Calculated properties

When the bond-breaking step SiI₂N(CH₃)₂* → N(CH₃)₂* + SiI₂* on the Mo/Si-terminated (110) slab of tetragonal MoSi₂ is calculated with r2SCAN+rVV10//rev-vdW-DF2 (remark: not checked against measurements; an adsorbate has partly split), the reaction energy E_rxn, non-interacting separate adsorbates is 0.62 eV.
We ran r2SCAN on HSE06 geometries on an Ag dopant on a Si site in zinc-blende Si₀.₅Ge₀.₅ (an ordered alloy, charge -1, spin 1, about C3v symmetry, nucleus: Ge with 3 Si at 2.36 to 2.37 Å and 1 Ag at 2.44 Å, 2.44 Å from the atom with the most spin) (remark: the ground state is unsure; rough, as it's sensitive to the k-mesh; the isotropic part lacks core polarization) and found that its isotropic component of the germanium-73 hyperfine tensor is 4.57 MHz and its ⁷³Ge dipolar hyperfine constant T (A∥ = a_iso + 2T) is 0.18 MHz.
We ran PBEsol with a finer k-mesh on r2SCAN+rVV10 geometries on a shorted metal-ferroelectric-metal structure of Pca2_1 Hf₀.₅Zr₀.₅O₂(001) with N-terminated TiN(111) as top and bottom electrodes (8 cation planes thick, ordered alloy, rock-salt TiN strained to fit the film, abrupt single-domain model, polarization counted from cubic fluorite, with 1/2 O added for each outermost cation at its top interface, at the top electrode) (remark: the same calculation in r2SCAN+rVV10 missed its lab check; an electrode reconstructed; includes any change in the interface's bonding) and found that its change in electron Schottky barrier height on polarization reversal (P away from minus toward the electrode) is 0.43 eV.
When Hf(N(CH3)2)2(NH2)Cp adsorbed on Hf/N-terminated HfN(100) is calculated with rev-vdW-DF2, the q_Bader(ads) is -0.83 e, the work function shift on adsorption at 1 adsorbate per 1.54 nm² is -0.07 eV and the highest harmonic wavenumber of the adsorbate is 3427 cm⁻¹.
When an O atom (bonded to 1 Ga and 3 Zn; to 2 Ga and 1 Zn without the defect; 2.22 Å from the defect) at an O vacancy with one H 3.7 Å away (charge -1; as H on metal; the missing O was bonded to 2 Ga and 1 Zn; the metals nearest to the vacant site are Zn at 1.4 Å, In at 1.9 Å, Zn at 2.3 Å, Ga at 3.0 Å and Zn at 3.3 Å) in non-crystalline In–Ga–Zn oxide with [In]:[Ga]:[Zn] = 1:1:2 is calculated with HSE06 on r2SCAN geometries (remark: such values missed their lab check; a learned potential made the glass; metals trap two of the electrons, and in HSE06 such forms are almost never as stable as charge +1), the ¹⁷O QCC (C_Q) is 3.12 MHz.
We ran optB88-vdW//rev-vdW-DF2 on CH₃CH₂I* dissociation to CH₂CH₂I* and H* on the Ir(111) surface at a Cp precoverage of 1.9 nm⁻² (surface cell area 1.61 nm²) (remark: the same calculation in rev-vdW-DF2 missed its lab check on clean surfaces' barriers; the layer has a lower arrangement that the search missed; any barrier to entering the layer is left out; further bonds break past the saddle) and found that its apparent activation barrier, referenced to the gas-phase reactant is -0.65 eV.
We ran r2SCAN+rVV10 on the etch step *GeBr2 + HBr(g) → *GeBr2-Br + H (on 1 O) (HBr splitting its H-Br bond; once the site has reacted with 2 HBr) on pristine (110) facet of rutile-phase GeO₂ (1.07 nm² surface cell) (remark: sensitive to the slab's thickness; charges from the smooth valence density) and found that its net Bader charge on the Ge atom involved in the reaction at the transition state is 1.96 e, its net Bader charge on the O atom involved in the reaction at the transition state is -1.26 e, its net Bader charge on the Br atom involved in the reaction at the transition state is -0.49 e and its net Bader charge on the H atom involved in the reaction at the transition state is 0.54 e.
When V_Ga near the HfO₂/GaN(0001) interface (6.1 Å inside GaN from its Ga-polar (0001) interface with HfO₂ (interface 1), bonded to 4 N) is calculated with HISS (remark: one site in one model; the defect moves or rebonds away from this site; the same calculation in HSE06 missed its lab check), the E(+4/+3) − EV, with EV of GaN is 0.76 eV and the E(+3/0) − EV, with EV of GaN is 1.24 eV.
We ran r2SCAN-D4/SMD//B3LYP-D4 on the transformation of H₂O₂ plus Zn(OH)(SH)(H₂O)₂ into H₂O plus Zn(OH)(OSH)(H₂O)₂ under aqueous conditions (solutes in molecular (undissociated) form, 1 M in pure water, implicit solvation only) (remark: checked against only a few measurements) and found that its ΔrG(25 °C) is -150.2 kJ mol⁻¹.
We ran DD-r2SCAN on the N-H pair (N_O–Hᵢ) in monoclinic Ga₂O₃ (O site surrounded by 3 Ga atoms averaging 1.91 Å away, m_tot(q = +3) = 1 μB, m_tot(q = +2) = 0 μB, q = +2 not in its ground-state configuration) (remark: the pair isn't bound at some charges; such values missed their lab check) and found that its FWHM at 0 K of the luminescence from electron capture by a centre of charge +3 is 0.53 eV.
When a freestanding 1.13 nm thick membrane with (110) surface orientation, made of Co1 Si2 [Fm3̄m, cubic] (slab of 6 atomic layers, ordered Cl adlayer (5 atoms/nm²) on the top surface, 300 K, transport along [001]) is calculated with RPBE on rescaled r2SCAN geometries (remark: not checked against measurements), the Sharvin conductance per unit width is 4.80 G₀/nm, the specific ballistic conductance Gb/A is 0.326 ×10¹⁵ S/m², the ballistic conductance per unit area relative to bulk is 0.414, the bulk-normalized conductivity (CRTA, same τ as bulk) is 0.187 and the ballistic conductance ratio G/G_clean (same crystallographic direction) is 0.888.
When the Au-Se pair (Au_Si–Se_Si) in diamond cubic Si (total spin moment of 2 μB in the +1 charge state and 1 μB in the 0 charge state) is calculated with DD-r2SCAN + one-dimensional multiphonon theory with HSE06 coupling (remark: the spin is unsure; from an extrapolated curve; such values missed their lab check badly, and real capture can be far faster), the direct multiphonon hole capture cross-section at 300 K, charge state 0 is 3.7e-17 cm².
We ran RPBE//r2SCAN+rVV10 on the reaction AlCl3* + NMe3(g) → AlCl3(NMe3)* at a top Al atom (originally bonded to 3 O) on bare (0001) face of alpha-phase Al₂O₃ (1.37 nm² surface cell) (remark: not checked against measurements; a state may be metastable) and found that its reaction energy of the ligand's uptake is 2.27 eV.
When dissociative electron attachment to gas-phase MgH(NiPr₂) producing MgH⁻ and NiPr₂ is calculated with PBE0-D3(BJ)//ωB97X-D3(BJ) (remark: not checked against measurements), the thermochemical threshold Eth(0 K) is 2.12 eV.
We ran optB88-vdW//rev-vdW-DF2 on an adlayer of Cp on Rh(100) (1.16 nm² cell) (remark: not checked against measurements) and found that its average formation energy per adsorbate with respect to CH₄ and H₂ gases, 0.9 adsorbates/nm² is 3.24 eV, its average formation energy per adsorbate with respect to CH₄ and H₂ gases, 1.7 adsorbates/nm² is 3.28 eV, its average formation energy per adsorbate with respect to CH₄ and H₂ gases, 2.6 adsorbates/nm² is 3.42 eV and its average formation energy per adsorbate with respect to CH₄ and H₂ gases, 3.4 adsorbates/nm² is 3.48 eV.
We ran transition-state theory on r2SCAN+rVV10 with PBEsol's prefactor on Hf/Mo(100) (single adatom) (remark: this method missed its lab check on barriers; probably depends on the cell's size; the slab's magnetism may be an artefact; the prefactor is assumed, and may be tenfold off) and found that its exchange rate per path with a surface atom at 25 °C is 1.5e-13 s⁻¹, its exchange rate per path with a surface atom at 100 °C is 1.7e-08 s⁻¹, its exchange rate per path with a surface atom at 250 °C is 0.010 s⁻¹ and its exchange rate per path with a surface atom at 400 °C is 16 s⁻¹.
We ran HSE06 on r2SCAN geometries on O interstitial at the C-core 90° basal Shockley partial dislocation in C1 Si1 [P6₃mc, hexagonal] (4H polytype, Burgers vector 1/3⟨1-100⟩, line along ⟨11-20⟩, glide plane (0001), core structure: glide set, with the single-period reconstruction, one defect per 12.3 Å of line) (remark: not checked against measurements) and found that its most stable charge state at the dislocation core with the Fermi level at mid-gap is 1 e, its stable q (bulk site, EF − EV = Eg/2) is 0.00 e, its charge transition level ε(+2/+1) at the dislocation core, relative to the bulk VBM is 1.55 eV, its charge transition level ε(+1/0) at the dislocation core, relative to the bulk VBM is 2.10 eV and its bulk defect level (0/-2) above Ev is 2.50 eV.
We ran HSE06 on r2SCAN+rVV10 geometries on antipolar orthorhombic (Pbca) HfO2 with La on 12.5% of the cation sites and compensating vacancies on 3.12% of the O sites, with the dopants filling adjacent cation planes in turn, normal to the polar phase's a axis (stress-free, Hf28La4O62 cell) (remark: not checked against measurements) and found that its calculated E_gap (counting any defect levels) is 5.62 eV.
When the Zr-vacancy pair (Zr_La–v_O) in hexagonal La₂O₃ [P3̄m1, trigonal] (charge -2, spin 3/2, on the O site with 4 La at a mean 2.39 Å, about C3v symmetry, nucleus: La with 7 O at 2.39 to 2.79 Å, 3.87 Å from the atom with the most spin, mean of 3 alike) is calculated with HSE, the integrated spin magnetization in the atom's Voronoi volume is 0.029 electrons, the l = 1 component of the spin population in the atom's PAW sphere is 0.001 electrons, the atomic d spin population ρd (PAW sphere) is 0.012 electrons and the Nf↑ − Nf↓ in the atom's PAW sphere is 0.005 electrons.
We ran ωB97M-V/SMD//B3LYP-D4 on TS3 (aq.) of Si-O bond hydrolysis in cluster Si(OH)₂F-OSiH₃ modelling SiO₂ by neutral water (1 further explicit water, in pure water, associative path; at this point: Si-O breaks) and found that its Si-O Wiberg bond order (bond to the leaving group) is 0.25, its IAO partial charge of the central Si is 1.95 e and its intrinsic atomic orbital (IAO) charge of the departing oxygen is -0.86 e.
We ran r²SCAN on an O atom (bonded to 1 Ga and 2 Zn; 2.79 Å from the defect) at an O vacancy holding two H (charge 0; as two H on metals; the missing O was bonded to 1 Ga and 3 Zn; nearest metals Ga at 1.8 Å, Zn at 2.1 Å, Zn at 2.2 Å, Zn at 3.1 Å and Zn at 3.2 Å) in amorphous GaZnO_x (Ga/Zn = 1/2) (remark: not checked against measurements; a learned potential made the glass; includes a lasting rearrangement of the glass; with the core hole its sign may differ) and found that its initial-state chemical shift of the O 1s binding energy from its mean in the defect-free film is -0.12 eV and its change in the atom's initial-state O 1s binding energy on introducing the defect is 0.21 eV.
When gaseous Cu(dmae)2 (name: bis(2-dimethylaminoethoxo)copper) is calculated with binary-encounter-Bethe (BEB) theory on G0W0 levels//ωB97X-D3(BJ) (remark: not checked against measurements), the peak electron-impact total ionization cross section (TICS) is 35.2 Å² and the electron energy at the ionization cross section maximum is 83 eV.
We ran r²SCAN on hydrogen grain-boundary diffusion along the CSL Σ5 (210)[001] symmetric tilt boundary in face-centred cubic silver (remark: this method missed its lab check) and found that its segregation energy relative to the most stable site in bulk Ag (negative = favourable) is -0.18 eV.
When a Ge dangling bond bonded to two Si atoms and one Ge atom near the interface between SiO₂ and fully relaxed Si₀.₂₅Ge₀.₇₅(001) (0.9 Å into the Si0.25Ge0.75 from interface 1, total charge 0, reaction: Ge-H + HF → Ge-F + H2) is calculated with RPBE (remark: one path at one site in one model; an end point may not be fully relaxed; not checked against measurements), the Ea (forward) is 1.69 eV, the back-reaction barrier, Eb,rev is 0.88 eV and the reaction energy ΔEr (EFS − EIS) is 0.81 eV.
We ran optB88-vdW//rev-vdW-DF2 on the reaction SiH3Cl* → SiH2Cl* + H* on Co/Si-terminated CoSi(100) precovered with 8.5 Cl per nm² (1.17 nm² cell) (remark: the same calculation in rev-vdW-DF2 missed its lab check on clean surfaces' barriers; the surface itself rearranges) and found that its apparent activation barrier, referenced to the gas-phase reactant is 0.82 eV.
When an O atom (bonded to 2 Ga and 1 Zn; 3.78 Å from the defect) at an O vacancy (charge 0; the missing O was bonded to 2 Ga and 1 Zn; nearest metals Ga at 1.3 Å, Zn at 1.8 Å, Ga at 2.4 Å, Ga at 2.9 Å and Zn at 3.5 Å) in amorphous GaZnO_x (Ga/Zn = 5/1) is calculated with r²SCAN (remark: not checked against measurements; a learned potential made the glass; with the core hole its sign may differ), the initial-state chemical shift of the O 1s binding energy from its mean in the defect-free film is -0.51 eV and the change in the atom's initial-state O 1s binding energy on introducing the defect is 0.00 eV.
When a freestanding 2.94 nm thick membrane with (0001) surface orientation, made of N1 Ta2 [P3̄m1, trigonal] (18 atomic layers thick, terminated on each side by Ta 1.26 Å above the next N plane before relaxation, current in the [112̄0] direction at 300 K) is calculated with RPBE on rescaled r2SCAN geometries (remark: not checked against measurements), the width-normalized ballistic conductance at ΔEF = -0.2 eV is 22.2 G₀/nm, the width-normalized ballistic conductance at ΔEF = -0.1 eV is 19.7 G₀/nm, the width-normalized ballistic conductance at ΔEF = +0.1 eV is 21.5 G₀/nm and the width-normalized ballistic conductance at ΔEF = +0.2 eV is 22.4 G₀/nm.
When initially clean monoclinic WO₃(001) with 5.5 HCl per nm² adsorbed (1.08 nm² surface cell) is calculated with RPBE//r2SCAN+rVV10, the ΔE_vac vs. the unmodified surface (referenced to the potential deep in the slab) is -0.08 eV.
When Ta migration by the interstitial mechanism in ZrSiO4 [I41/amd] (path: the lowest for long-range travel along one line, charge +2) is calculated with r²SCAN (remark: the supercell may bias an open shell's anisotropy; a doubtful electronic state; not checked against measurements), the energy barrier to migration with the cell volume changed hydrostatically by -1.5% is 0.295 eV, the energy barrier to migration with the cell volume changed hydrostatically by +1.5% is 0.265 eV, the diffusion barrier at -2% equibiaxial strain in the (001) plane is 0.487 eV, the diffusion barrier at +2% equibiaxial strain in the (001) plane is 0.051 eV, the migration energy at -1% strain under uniaxial stress along [100], most favorable orientation is 0.422 eV and the migration energy at +1% strain under uniaxial stress along [100], most favorable orientation is 0.304 eV.
When an O atom (bonded to 1 In and 2 Ga at 1.86 to 2.08 Å) in amorphous In-Ga-Zn oxide (In:Ga:Zn = 2:3:1) (defect-free, quenched sample 6) is calculated with HSE06 on r2SCAN geometries (remark: such values missed their lab check; a learned potential made the glass), the ¹⁷O QCC (C_Q) is 5.62 MHz.
When Cr migration by the vacancy mechanism in IrAl [Pm-3m] (on Ir's site, paired with a vacancy of Ir) is calculated with r²SCAN (remark: this method missed its lab check; the ideal crystal is unstable in this method; an upper bound), the Ea for diffusion at constant cv is 5.01 eV.
When the I interstitial in Ni3 Si1 [Pm3̄m, cubic] (most stable site, I takes a site of Si and pushes that atom out, I next to 12 Ni, host Ni/Si displaced off the lattice sites, I taken from I2 gas) is calculated with r²SCAN (remark: not checked against measurements; the lowest interstitial has a host atom off its site, which may take a high barrier to reach; the whole cell distorts with the interstitial, so it may depend much on the cell's size; the small cell strains the interstitial, raising its energy), the dissolution energy neglecting zero-point vibrations is 7.89 eV and the ZPE-corrected solution energy is 7.91 eV.